Calculated properties

PET-OMat-S (machine-learned potential) run on hexagonal LaAuSn [P63mc], (0001) plane strained biaxially by -2% finished: cell volume per atom = 26.1 Å³/atom
DFT (PBEsol) run on rhombohedral Sr2SbCl [R-3m], in the Sr2AsCl lattice (remark: doubtful) finished: ε(0) = 16.6